DFT results

Formula; Space group; System; Theory; Result
ZrSi2-type HfGe2; -; (001) facet, 3.8 Å film; PBEsol; "average nearest-neighbor distance 2.621 angstrom; geometric slab thickness excluding atomic radii 2.318 angstrom; smallest interatomic separation 2.537 angstrom"
trigonal SnSSe; P3m1, #156; isolated sheet, 4 layers; PBE+D3(BJ); harmonic average of the effective mass of holes over crystal directions 0.333 m_e